Simulation summary

LiAgBi2ZrO4Se2 (I-4m2) by DFT (PBEsol) => mixing energy relative to Li2Bi2ZrO4Se2 and Ag2Bi2ZrO4Se2 in the I4/mmm structure -1.890 meV/atom